DFT results

At the DFT-r2SCAN level, an O atom (bonded to 3 In and 1 Zn; 3.53 Å from the defect) at an O vacancy (charge 0; the missing O was bonded to 1 In and 2 Ga; nearest metals Ga at 1.6 Å, Ga at 1.8 Å, In at 2.3 Å, Zn at 2.9 Å and Zn at 3.0 Å) in a-InGaZnO4 (remark: such values missed their lab check; a learned potential made the glass) shows a ¹⁷O QCC (C_Q) of -2.49 MHz and an electric-field-gradient (EFG) asymmetry η of 0.46.